DFT results

compound  space group  system  method  remark  lattice thermal conductivity reduction at 300 K [%]  excess thermal resistivity at 300 K [m K/kW]
4H-SiC  P63mc  Ti on C's site, 4H polytype, hexagonal (h) C site, charge +2, Ti relaxed off the site, like an interstitial beside a vacancy, no free-carrier scattering, 1e20 defects/cm³, averaged over directions  PBEsol (partly with r2SCAN force constants) + T-matrix and Boltzmann transport  the same calculation in r2SCAN missed its lab check on dopants that give free carriers; the defect's scattering is probably a little low; from a small supercell, whose images affect the defect strongly  66  4.6